Within DFT (r2SCAN), the (Zn_Ga–N_P) defect complex in zinc-blende gallium monophosphide (F-43m) (q = -1) (remark: such values missed their lab check, which had only other elements; one k-point can split like atoms by about 0.3 eV) is found to have an initial-state Ga 2p core-level shift (CLS) in binding energy vs. pristine bulk, mean over 3 atoms 2.5 Å from the defect centre of 0.00 eV, an initial-state P 2p core-level shift (CLS) in binding energy vs. pristine bulk, mean over 3 atoms 3.0 Å from the defect centre of -0.64 eV, an initial-state P 2p core-level shift (CLS) in binding energy vs. pristine bulk, mean over 5 atoms 3.9 Å from the defect centre of -0.26 eV, an initial-state Ga 2p core-level shift (CLS) in binding energy vs. pristine bulk, mean over 5 atoms 4.1 Å from the defect centre of -0.41 eV and an initial-state P 2p core-level shift (CLS) in binding energy vs. pristine bulk, mean over 3 atoms 4.6 Å from the defect centre of -0.25 eV.

Sc on Hf's site next to interstitial Cu in monoclinic HfO2 (P21/c) (charge +1, spin 1/2, about C1 symmetry, nucleus: O with 1 Cu at 1.93 Å and 3 Hf at 2.15 to 2.21 Å, 1.93 Å from the atom with the most spin) was studied in hybrid DFT (HSE06), where its isotropic ¹⁷O hyperfine constant A_iso equals -40.5 MHz, its anisotropic ¹⁷O hyperfine coupling constant b (A∥ = a + 2b) equals -15.7 MHz, its ¹⁷O NQCC equals -3.12 MHz, its EFG asymmetry parameter η equals 0.88, its spin density integrated over the atom's Voronoi cell equals 0.086 electrons and its Ns↑ − Ns↓ in the atom's PAW sphere equals 0.005 electrons.

metallic silver (Ag) (Fm-3m) (fully relaxed (111)[1-10] shear deformation) was studied in DFT (r2SCAN) (remark: this method missed its lab check; so low a stress is rough, and there may be a later peak), where its ideal shear strength (first maximum of the true stress) equals 1.49 GPa and its normalized ideal shear strength τ_max/G equals 0.081.

Within optB88-vdW//rev-vdW-DF2, the reaction SiH2Cl2* → SiH2Cl* + Cl* on Si-terminated PtSi(011) (axes b < a < c) precovered with 4.4 PF3 per nm² (1.58 nm² cell) (remark: the same calculation in rev-vdW-DF2 missed its lab check on clean surfaces' barriers; the layer has a lower arrangement that the search missed; the surface itself rearranges; the layer rearranges into a higher form than its reference, and a lower one may exist; the search may have missed a lower arrangement of the layer) is found to have an activation energy from the adsorbed reactant of 0.63 eV, a transition-state level on the energy profile, with the gas-phase reactant as zero of 0.26 eV and a change in apparent activation energy relative to the clean surface, both measured from the gas phase of 0.20 eV.

Within hybrid DFT (HSE06), an interstitial O2 molecule in amorphous In-Ga-Zn oxide (In:Ga:Zn = 4:2:3) (remark: a learned potential made the glass; not checked against measurements, and a related check on crystals missed) is found to have a standard deviation of the transition level ε(0/-2) over void-adjacent sites of 0.24 eV and a standard deviation of the transition level ε(0/-1) over void-adjacent sites of 0.19 eV.

Within DFT (r2SCAN), S on O's site in beta-Ga2O3 (C2/m) (on the O site with 3 Ga neighbours at a mean 1.91 Å, net spin 1 μB at charge +3 and 0 μB at charge +2) (remark: one charge is never the lowest (negative U); one charge would lose its carrier to a band; this method missed its lab check) is found to have a (+2/+3) level relative to the valence band maximum of -0.19 eV and a (+2/+3) level's depth below the conduction band minimum of 3.21 eV.

α-PbO2-type TiO2 with 3 P for Ti and 1 Li for Ti in 16 formula units (lowest arrangement found, stress-free) was studied in DFT (LDA) (remark: the same calculation in r2SCAN+rVV10 missed its lab check; the rutile cell can't hold a distortion that may lower it; the α-PbO2-type cell is partly reconstructed; these methods wrongly put other TiO2 phases below rutile; the α-PbO2-type cell's phonons weren't tested), where its energy relative to rutile equals -35.9 meV per formula unit.

Within hybrid DFT (HSE06), the (Se_Si–As_Si) defect complex in diamond cubic elemental silicon (global-minimum configuration found for each charge state) is found to have an Ω_rel for q = +1 with EF at the valence-band maximum of 8.5 Å3, a relaxation volume of the defect with charge +1, electron chemical potential at the CBM of 5.6 Å3, a slope of defect formation energy vs. (001) biaxial tensile strain, charge state +1, Fermi level at VBM of -65 meV/%, a lowest slope of formation energy vs. tensile strain among defect orientations, uniaxial stress along [110], charge +1, Fermi level at the valence band maximum of -76 meV/% and a max. dE_f/dε over orientations (uniaxial stress ∥ [110], tensile ε > 0, q = +1, EF = E_VBM) of 15 meV/%.

An In atom (bonded to 5 O; to 6 O without the defect; 2.51 Å from the defect) at an O vacancy holding two H (charge 0; as two H on metals; the missing O was bonded to 2 In and 1 Zn; nearest metals Zn at 2.0 Å, In at 2.2 Å, In at 2.5 Å, Zn at 2.7 Å and In at 3.5 Å) in a-In-Zn-O (cation ratio In:Zn = 5:1) was studied in DFT (r2SCAN) (remark: not checked against measurements; a learned potential made the glass; includes a lasting rearrangement of the glass; with the core hole its sign may differ), where its initial-state contribution to the In 1s binding energy shift from the average over In atoms in the defect-free film equals 0.21 eV and its In 1s BE shift (initial state only, same atom, defective minus pristine) equals 0.67 eV.

Within HSE06-D3(BJ)//r2SCAN+rVV10, the reaction O-H* + SiH3(NiPr2) → O-SiH3* + HNiPr2 (first ligand exchange) on 4H-polytype SiC(0001) with an OH on every top-layer Si (0.98 nm² surface cell) (remark: not checked against measurements; on the hexagonally stacked one of this polytype's two terraces) is found to have an adsorption energy before reaction (negative if bound) of -0.55 eV and a reaction energy from separated reactants to separated products of -0.63 eV.

Pd_Al in wurtzite aluminium nitride (P6_3mc) (charge -2, spin 1/2, about Cs symmetry, nucleus: Al with 4 N at 1.89 Å, 5.04 Å from the atom with the most spin) was studied in hybrid DFT (HSE06) (remark: the isotropic part lacks core polarization), where its a_iso(²⁷Al) equals 10.2 MHz and its ²⁷Al anisotropic hyperfine constant b (A∥ = a + 2b) equals 0.99 MHz.

Within B3LYP-D4/C-PCM, the first transition state in the aqueous cleavage of the Ge-O bond of Ge(OH)3-OH by HF (3 further explicit waters, etchant at 1 mol/L, associative path; at this point: Ge-F forms and 2 H transfers) is found to have an angle θ between the incipient bond and the bond to the leaving group (LG) of 79 deg.

gaseous SiCl3(hfac) (name: trichloro(hexafluoroacetylacetonato)silane) was studied in G0W0@ωB97X-D3(BJ)//ωB97X-D3(BJ), where its electron binding energy of occupied level 13, numbered downward from the highest with degenerate levels taken together equals 15.6 eV, its electron binding energy of occupied level 14, numbered downward from the highest with degenerate levels taken together equals 15.6 eV, its electron binding energy of occupied level 15, numbered downward from the highest with degenerate levels taken together equals 15.7 eV, its electron binding energy of occupied level 16, numbered downward from the highest with degenerate levels taken together equals 16.3 eV, its electron binding energy of occupied level 17, numbered downward from the highest with degenerate levels taken together equals 16.9 eV and its electron binding energy of occupied level 18, numbered downward from the highest with degenerate levels taken together equals 17.3 eV.

A Ga atom (bonded to 4 O; 2.40 Å from the defect) at interstitial H (charge +1; as a hydroxyl; nearest metals Ga at 2.4 Å, Ga at 2.4 Å, Ga at 2.6 Å, Ga at 2.9 Å and Ga at 2.9 Å) in amorphous Ga-Zn oxide (Ga:Zn = 2:1) was studied in DFT (r2SCAN) (remark: not checked against measurements; a learned potential made the glass; includes a lasting rearrangement of the glass; without the cell's charged background, about 0.2 eV higher per unit of positive charge; with the core hole its sign may differ), where its initial-state contribution to the Ga 1s binding energy shift from the average over Ga atoms in the defect-free film equals -0.11 eV and its Ga 1s BE shift (initial state only, same atom, defective minus pristine) equals 0.01 eV.

Zr on Ti's site in Ti2N (P42/mnm) (rich limits set by the pure elements or spontaneous vacancies, ignoring other compounds) was studied in optB86b-vdW on r2SCAN geometries (remark: not checked against measurements), where its solution energy of Zr under Ti-rich conditions, relative to bulk Zr equals 0.55 eV and its solution energy of Zr under N-rich conditions, relative to bulk Zr equals -1.62 eV.

Within r2SCAN+rVV10 on r2SCAN geometries, one impact of a neutral 35 eV Ar atom on uncovered amorphous InGaZnO4 surface (at normal incidence, lateral offsets 0.86 Å from O (2.0 Å down from the top) and 1.02 Å from Zn (2.0 Å down from the top), surface at 0 K) (remark: not checked against measurements; one trajectory, not a mean; a learned potential made the glass) is found to have a residual energy change ΔE (relaxed slab and departed species at rest minus unperturbed slab and free projectile) of 2.82 eV.

the transfer of one hydrogen atom from CH3CH(CH3)OH* to the surface, leaving CH3C(CH3)OH*, on Mo(110) initially covered with 2.3 EtCp groups/nm² (surface cell area 1.75 nm²) was studied in harmonic transition-state theory on RPBE//rev-vdW-DF2 (remark: may be too fast, as any rise to the separated fragments isn't counted; the reactant is unbound in this method, so this means little), where its lg(k_fwd/s⁻¹) at 200 °C equals -2.9, its lg(k_fwd/s⁻¹) at 300 °C equals -0.2 and its lg(k_fwd/s⁻¹) at 400 °C equals 1.7.

[MoO3(C7H4O3)(H2O)]²⁻(aq) (distorted octahedral, singlet, ligand bound by 1 carboxyl O and 1 phenolic O; ligand, in any protonation state: salicylate) was studied in B3LYP-D4/C-PCM with no outer waters, where its Mo–O(phenolic) bond length equals 2.077 Å, its d(Mo–O_carboxyl) equals 2.193 Å, its shortest Mo=O distance equals 1.742 Å, its longest Mo–oxo bond length equals 1.754 Å and its Mo–OH₂ distance equals 2.548 Å.

The reaction Si-O + NH3 → Si-NH2 + H-O of one molecule with one Si-O bond in amorphous Hf2Si2O5N2 (at one 1.59 Å bond picked as typical, with the attacked Si bonded to 4 O, and the leaving O to 1 Si and 1 Hf at an angle of 129° to the bond) was studied in PBE0-D3(BJ) on r2SCAN+rVV10 geometries (remark: a learned potential made the glass), where its calculated Eg(Γ) before the molecule arrives equals 5.32 eV, its calculated HOMO–LUMO gap of the reactant-complex cell at Γ equals 5.45 eV and its calculated Γ-point band gap of the product supercell equals 5.30 eV.

Within rev-vdW-DF2//r2SCAN+rVV10, the reaction In-O-H* + SiH3(NiPr2) → In-O-SiH3* + HNiPr2 (next cycle's ligand exchange; following O-H* + InMe3 → O-InMe2* + CH4 and then O-InMe2* + H2O → O-InMe(OH)* + CH4 and then O-InMe(OH)* + H2O → O-In(OH)2* + CH4; the grafted In is bonded to one O and one OH of the surface) on α-cristobalite SiO2(101) with 4.9 single silanols per nm² (1.63 nm² cell) (remark: not checked against measurements; the starting surface has a lower form) is found to have a reactant adsorption energy (negative if bound) of -0.51 eV.

Within RPBE//r2SCAN+rVV10, the etch step (*Ge)3GeBr + HF(g) → (*Ge)2GeBrF + *GeH (HF breaking the Ge-Ge back bond) on bromine-terminated germanium (111) with one Ge-Br bond per top-layer atom (1.25 nm² surface cell) (remark: r2SCAN+rVV10 missed its lab check on barriers; a higher saddle may lie on the way; other bonds change too) is found to have a ΔE‡ relative to the adsorbed reactants of 2.96 eV, an energy of the transition state with respect to the infinitely separated reactants of 2.96 eV and an overall activation barrier ΔE‡ (largest uphill difference between any state and a subsequent one) of 2.96 eV.

COOH adsorbed on the Ir(211) surface precovered with 1.8 × 10^14 CH2CHCH2/cm² (surface cell area 1.09 nm²) was studied in RPBE//rev-vdW-DF2 (remark: the same calculation in rev-vdW-DF2 missed its lab check on clean surfaces), where its formation energy relative to H2O(g), CH4(g) and H2(g) equals 1.53 eV and its ΔΔE_ads vs. clean surface (positive = weaker binding) equals 0.20 eV.

Within hybrid DFT (HSE06), In-for-As substitution near the interface of HfO2 with In-terminated InAs(001) (8.2 Å from interface 1 toward the InAs bulk, top cation-terminated (001) InAs/HfO2 boundary, bonds to 4 In) (remark: one site in one model; one charge is only metastable; includes a wider rearrangement of the stack; not converged with the cell's size; its depth differs with its charge; this method missed its lab check) is found to have a thermodynamic charge-state transition energy (+4/+2) from the valence band top of InAs of -0.13 eV, a thermodynamic transition level (+4/+2), energy below the conduction band edge of InAs of 0.37 eV, a thermodynamic transition level ε(+4/+2) relative to the valence band maximum of amorphous HfO2 of 2.43 eV and a trap depth below the conduction band of amorphous HfO2, +4/+2 transition of 3.12 eV.

A Hf atom (bonded to 6 O at 1.93 to 2.24 Å; 1.3 Å into the amorphous HfO2 from the SiO2/HfO2 interface nearest the channel's lower face) in a stack of HfO2 on Si(001) with a nitrided SiO2 interfacial layer was studied in r2SCAN ΔSCF on HSE06 geometries (remark: atoms' shifts narrowly missed their lab check; one small model of the interface; a final state kept from drawing electrons into an empty level; the frozen core made Hf's shifts 21% too large in test molecules), where its Hf 4f BE shift (reference: mean peak position inside the amorphous HfO2 film) equals 0.04 eV.